Crystal	Space group	Method	Real relative permittivity (n² − k²) at 633 nm	Imaginary part of the dielectric constant at a wavelength of 633 nm
tetragonal Sr₃Pd₂	P4/mbm, No. 127	r²SCAN	-3.1	13
orthorhombic Ti₂Zn₃Ga₃	Pmmm, No. 47	r²SCAN	9.8	21